First-principles data

PBE0-D3(BJ)//ωB97X-D3(BJ) run on gaseous CF2ClI, name: chlorodifluoroiodomethane (remark: not checked against measurements) finished: electron affinity (vertical) = 0.29 eV, AEA = 1.50 eV, first VDE of the corresponding monoanion = 2.80 eV
r²SCAN-D4//ωB97X-D3(BJ) run on gaseous RuO4, name: ruthenium tetroxide (remark: not checked against measurements) finished: electron affinity (vertical) = 2.24 eV, AEA = 2.83 eV
r²SCAN-D4//ωB97X-D3(BJ) run on gaseous GaI2, name: gallium diiodide (remark: not checked against measurements; probably a little low, as the bonds to iodine come out too short) finished: electron affinity (vertical) = 2.33 eV, first VDE of the corresponding monoanion = 3.32 eV
r²SCAN-D4//ωB97X-D3(BJ) run on gaseous CBrI, name: bromoiodomethylene (remark: not checked against measurements) finished: electron affinity (vertical) = 1.85 eV, AEA = 2.24 eV, first VDE of the corresponding monoanion = 2.38 eV
CCSD(T)//ωB97X-D3(BJ) run on gaseous BHBr2, name: dibromoborane (remark: not checked against measurements) finished: electron affinity (vertical) = 0.12 eV, AEA = 0.58 eV, first VDE of the corresponding monoanion = 1.49 eV
B2GP-PLYP-D3(BJ)//ωB97X-D3(BJ) run on gaseous RhI4, name: rhodium tetraiodide (remark: not checked against measurements; probably a little low, as the bonds to iodine come out too short) finished: electron affinity (vertical) = 3.63 eV
CCSD(T)//ωB97X-D3(BJ) run on gaseous ReI3, name: rhenium triiodide (remark: not checked against measurements; probably a little low, as the bonds to iodine come out too short) finished: electron affinity (vertical) = 2.41 eV, first VDE of the corresponding monoanion = 3.14 eV
CCSD(T)//ωB97X-D3(BJ) run on gaseous HfCl2(NH3), name: amminedichlorohafnium (remark: not checked against measurements; spin-contaminated) finished: electron affinity (vertical) = 0.65 eV
B2GP-PLYP-D3(BJ)//ωB97X-D3(BJ) run on gaseous HfHF, name: fluorohydridohafnium (remark: not checked against measurements; spin-contaminated) finished: electron affinity (vertical) = 0.62 eV
ωB97M-V//ωB97X-D3(BJ) run on gaseous Ru(CNMe), name: (methyl isocyanide)ruthenium (remark: not checked against measurements; spin-contaminated) finished: electron affinity (vertical) = 0.29 eV
B2GP-PLYP-D3(BJ)//ωB97X-D3(BJ) run on gaseous Ni(acac)2, name: bis(acetylacetonato)nickel (remark: not checked against measurements; the double hybrid and the other functionals disagree; a ground state's spin is unsure) finished: electron affinity (vertical) = 1.26 eV, AEA = 1.59 eV
r²SCAN-D4//ωB97X-D3(BJ) run on gaseous MoI3, name: molybdenum triiodide (remark: not checked against measurements; probably a little low, as the bonds to iodine come out too short) finished: electron affinity (vertical) = 2.27 eV, first VDE of the corresponding monoanion = 3.04 eV
ωB97M-V//ωB97X-D3(BJ) run on gaseous MoO(acac), name: (acetylacetonato)oxomolybdenum (remark: not checked against measurements; a ground state's spin is unsure; spin-contaminated) finished: electron affinity (vertical) = 0.80 eV, AEA = 0.97 eV
B2GP-PLYP-D3(BJ)//ωB97X-D3(BJ) run on gaseous WS2, name: tungsten disulfide (remark: not checked against measurements; a ground state's spin is unsure) finished: electron affinity (vertical) = 2.03 eV, AEA = 2.29 eV
PBE0-D3(BJ)//ωB97X-D3(BJ) run on gaseous Cu(OMe)2, name: dimethoxocopper (remark: not checked against measurements; the double hybrid and the other functionals disagree) finished: electron affinity (vertical) = 1.99 eV, AEA = 2.29 eV, first VDE of the corresponding monoanion = 2.72 eV
r²SCAN-D4//ωB97X-D3(BJ) run on gaseous SiO2, name: silicon dioxide (remark: not checked against measurements) finished: electron affinity (vertical) = 1.57 eV, AEA = 2.15 eV, first VDE of the corresponding monoanion = 2.85 eV
CCSD(T)//ωB97X-D3(BJ) run on gaseous MnI, name: manganese monoiodide (remark: not checked against measurements; probably a little low, as the bonds to iodine come out too short) finished: electron affinity (vertical) = 1.44 eV, first VDE of the corresponding monoanion = 1.80 eV
B2GP-PLYP-D3(BJ)//ωB97X-D3(BJ) run on gaseous Sb(SiMe3)2, name: bis(trimethylsilyl)antimony (remark: not checked against measurements) finished: electron affinity (vertical) = 1.52 eV, AEA = 1.72 eV, first VDE of the corresponding monoanion = 1.90 eV
PBE0-D3(BJ)//ωB97X-D3(BJ) run on gaseous IrO2(OH), name: hydroxodioxoiridium (remark: not checked against measurements) finished: electron affinity (vertical) = 1.85 eV, AEA = 2.25 eV, first VDE of the corresponding monoanion = 2.54 eV
CCSD(T)//ωB97X-D3(BJ) run on gaseous CoF(NH2), name: amidofluorocobalt (remark: not checked against measurements; spin-contaminated) finished: electron affinity (vertical) = 1.39 eV, AEA = 1.45 eV, first VDE of the corresponding monoanion = 1.61 eV
PBE0-D3(BJ)//ωB97X-D3(BJ) run on gaseous SnBr2I, name: dibromoiodotin (remark: not checked against measurements; probably a little low, as the bonds to iodine come out too short) finished: electron affinity (vertical) = 3.16 eV, first VDE of the corresponding monoanion = 4.12 eV
B2GP-PLYP-D3(BJ)//ωB97X-D3(BJ) run on gaseous PtMe, name: methylplatinum (remark: not checked against measurements; includes a large, rough spin-orbit shift) finished: electron affinity (vertical) = 1.54 eV, AEA = 1.58 eV, first VDE of the corresponding monoanion = 1.57 eV
B2GP-PLYP-D3(BJ)//ωB97X-D3(BJ) run on gaseous RhCl2Br, name: bromodichlororhodium (remark: not checked against measurements; a ground state's spin is unsure; spin-contaminated) finished: electron affinity (vertical) = 2.79 eV
ωB97M-V//ωB97X-D3(BJ) run on gaseous SnBrI, name: bromoiodotin (remark: not checked against measurements; probably a little low, as the bonds to iodine come out too short) finished: electron affinity (vertical) = 1.59 eV, first VDE of the corresponding monoanion = 1.91 eV